Calculated properties

Calculations on the neutral complex [Zr(P2O7)(H2O)6] in water (square antiprismatic, singlet, ligand bound by 2 phosphoryl O; ligand, in any protonation state: pyrophosphate) with ωB97M-V/SMD//B3LYP-D4 with no outer waters yield a Zr partial atomic charge (IAO) of 1.79 e, a partial charge of the coordinated P2O7 group in the intrinsic atomic orbital basis of -2.82 e, an average IAO charge per water ligand of 0.17 e and a q_IAO(most positive H) of 0.443 e.